- thermal ALD of Mo on Mo(110) from MoCp2Cl2, then Si2H6, doses: 10 Pa for 2 s then 100 Pa for 10 s, with 5 s purges: a mean-field microkinetic model on rev-vdW-DF2 (worse than guessing on published processes) (remark: this model missed its lab check; the precursor already loosens a ligand as it lands; the model has no sink for the precursor's carbon, so any that stays limits growth; no growth of Mo, with solid C favoured; that may be false, as this functional puts deposition too far uphill) net Mo atom uptake per ALD cycle at 100 °C 0.00 atoms/nm²